According to PBEsol on rescaled r2SCAN geometries, (111) cleavage through a layer of interstitial C in iridium (Fm3̄m, cubic) (Γ_C = 3.91 nm⁻² (1 per 4 primitive 2D cells), cell charge q = 0, cleaved between atomic planes spaced by 2.22 Å) (remark: not checked against measurements) has a change in the rigid work of separation per C atom (from the pure crystal's) of -1.56 eV, a peak traction (in rigid separation, estimated at r2SCAN's peak opening) of 39.4 GPa and a relative change in the peak traction (from the pure crystal's, estimated at r2SCAN's peak opening) of -12.0 %.